Calculated properties

amorphous InGaZnO4 quenched at 270 K/ps, Ga atom (bonded to 4 O; 3.54 Å from the defect) at an O vacancy holding one H (charge -1; as H on metal; the missing O was bonded to 1 In, 1 Ga and 2 Zn; nearest metals Zn at 1.8 Å, In at 2.0 Å, Ga at 2.2 Å, Zn at 2.3 Å and In at 3.4 Å)
functional: LAK on r2SCAN geometries
remark: such values missed their lab check; a learned potential made the glass; it may ionize in a larger cell; metals trap two of the electrons, and in HSE06 such forms are almost never as stable as charge +1; includes a lasting rearrangement of the glass
quadrupole interaction constant C_Q of the ⁷¹Ga nucleus: -23.0 MHz